Computed values

PBEsol run on Al2AsSb in R3m, no. 160, Al-site Ga (GaAl) (next to 1 As and 3 Sb), 1 in 14 finished: a = 4.185 Å, lattice parameter c = 20.56 Å, average distance from the dopant site to its 4 nearest neighbors = 2.563 Å, volume change per atom = -0.179 %
rev-vdW-DF2 run on WMoTe4 in P-6m2, Al substituting for Mo, 1 in 4 finished: a = 3.572 Å, lattice parameter c = 14.03 Å, average distance from the dopant site to its 6 nearest neighbors = 2.796 Å, volume change per atom = 1.775 %
r2SCAN run on RuIrSi2 in P4/mmm, no. 123, Ir-site Ni (NiIr), 1 in 8 finished: a = 2.968 Å, lattice parameter c = 5.746 Å, average distance from the dopant site to its 14 nearest neighbors = 2.690 Å, volume change per atom = -1.069 %
PBE run on Ba2HfZrO6 in P4/mmm finished: a = 5.967 Å, lattice parameter c = 4.219 Å, crystal density = 7.080 g cm⁻³, average nearest-neighbour interatomic distance = 2.283 Å, average distance d_avg from O to the 2 nearest atoms = 2.109 Å
PBEsol run on MnFePd3Ni3 in P-4m2, no. 115 finished: a = 3.679 Å, lattice parameter c = 7.404 Å
PBE run on spinel CdIn2O4 in Fd-3m finished: a = 9.332 Å, crystal density = 6.638 g cm⁻³, average nearest-neighbour interatomic distance = 2.219 Å, average distance d_avg from In to the 6 nearest atoms = 2.217 Å [experiment: a = 9.115 Å (spinel), density = 6.92 g/cm³ (spinel, powder)]
r2SCAN run on B3P2As in Imm2, no. 44, As-site S (SAs), 1 in 5 finished: a = 3.242 Å, lattice constant b = 9.789 Å, lattice parameter c = 4.593 Å, average distance from the dopant site to its 4 nearest neighbors = 2.015 Å, volume change per atom = -1.132 %
PBE run on Sc5InN6 in C2/m, no. 12 finished: a = 16.68 Å, lattice constant b = 3.224 Å, lattice parameter c = 5.573 Å
PBE+D3(BJ) run on BiF₅ in I4/m, substitutional Ir on the Bi site, 1 in 4 finished: a = 6.610 Å, lattice parameter c = 4.282 Å, average distance from the dopant site to its 6 nearest neighbors = 1.899 Å, volume change per atom = -1.635 %
PBEsol run on Li5In4 in P-3m1, no. 164, In-site Pb (PbIn) (next to 3 In and 11 Li), 1 in 16 finished: a = 4.737 Å, lattice parameter c = 8.770 Å, average distance from the dopant site to its 14 nearest neighbors = 3.152 Å, volume change per atom = 1.017 %
LDA run on GeSiN2O in Cc finished: a = 9.097 Å, lattice constant b = 5.616 Å, lattice parameter c = 4.964 Å
PBEsol run on Zr2AgCuSi4 in P-4m2, no. 115, Ag-site Pt (PtAg), 1 in 4 finished: a = 3.719 Å, lattice parameter c = 9.129 Å, average distance from the dopant site to its 8 nearest neighbors = 2.545 Å, volume change per atom = -0.265 %
PBE run on ZrHf3O8 in P-4m2, no. 115, Hf-site vanadium (site 1 of 2), 1 in 6 finished: a = 3.979 Å, lattice parameter c = 10.52 Å, average distance from the dopant site to its 6 nearest neighbors = 1.982 Å, volume change per atom = -2.611 %
r2SCAN run on In4AsSb3 in Amm2, no. 38, In-site Cd (CdIn) (next to 2 As and 2 Sb), 6.25% Cd finished: a = 4.558 Å, lattice constant b = 9.068 Å, lattice parameter c = 12.92 Å, average distance from the dopant site to its 4 nearest neighbors = 2.776 Å, volume change per atom = -0.443 %
PBEsol run on In3Al2GaN6 in Cm, S substituting for N (site 4 of 4), 1 in 24 finished: a = 5.786 Å, lattice constant b = 10.02 Å, lattice parameter c = 5.871 Å, average distance from the dopant site to its 4 nearest neighbors = 2.367 Å, volume change per atom = 2.648 %
PBE run on Li2TiWO6 in R3, no. 146, W-site vanadium, 1 in 4 finished: a = 5.100 Å, lattice parameter c = 13.70 Å, average distance from the dopant site to its 6 nearest neighbors = 1.933 Å, volume change per atom = -0.528 %